Calculated properties

trigonal CaIn2SbAs(10-10) surface [P-3m1] by r2SCAN+rVV10 → electron work function 3.80 eV
WRe [P4/nmm], (112) surface by DFT-PBEsol → electron work function 4.24 eV